With PBE, we obtain for ScInGa2O6 (R3) an electron effective mass of 0.30 m_0.
With PBE, we obtain for ordered Zr₀.₅Ti₀.₅O₂ (C2/m, no. 12) (-0.5% biaxial strain in the (001) plane) an electron effective mass of 0.80 m_0.
With PBE+D3(BJ), we obtain for InAl2As2Sb (Imm2) an electron effective mass of 0.07 m_0.
Calculations on lanthanum aluminate (Imma, no. 74) with PBEsol yield an electron effective mass of 0.63 m_0.
With revTPSS, we obtain for ScInAl2O6 (R3) an electron effective mass of 0.38 m_0.
With r2SCAN, we obtain for MgSiP₂O₈ (Amm2, no. 38) an electron effective mass of 0.49 m_0.
Calculations on AgCu₃O₂ (Cmce, no. 64) (-1% biaxial strain in the (001) plane) with LDA yield an electron effective mass of 0.81 m_0.
With PBE+D3(BJ), we obtain for Li₂CaZrO₄ (P3̄m1, no. 164) (remark: doubtful) an electron effective mass of 2.41 m_0.
Calculations on silver chloride (P6₃mc, no. 186) with PBE yield an electron effective mass of 0.30 m_0. In the lab, AgCl (Fm-3m) shows an electron mass of 0.43 m_e (polaron mass, cyclotron resonance).
With PBEsol, we obtain for Li₈ZrO₆ (R3̄, no. 148) (at 9 GPa) (remark: doubtful) an electron effective mass of 1.76 m_0.
With GFN1-xTB (tight binding), we obtain for AlB5N6 (P-62m) (at 1.5 GPa) an electron effective mass of 1.14 m_0.
Calculations on cubic elpasolite cesium sodium yttrium fluoride with vdW-DF-cx yield an electron effective mass of 0.45 m_0.
Calculations on lanthanum lutetium oxide (P3m1, no. 156) with rSCAN yield an electron effective mass of 1.17 m_0.
With LDA, we obtain for Ge4SSe3 (Pm) an electron effective mass of 0.24 m_0.
With r2SCAN, we obtain for ZrSi₅N₈ (I4̄, no. 82) (remark: doubtful) an electron effective mass of 1.13 m_0.
Calculations on CsYSn₂O₆ (I4̄2m, no. 121) with PBEsol yield an electron effective mass of 0.28 m_0.